Within PBE, HfSnS$_{4}$ in Pc is found to have a mean bond length between the Sn site and its 7 nearest neighbours of 2.708 Å.